Co2 Gd1 Ge1 Si1 (space group I4mm) by PBEsol => net magnetic moment μ 1.42 μB per atom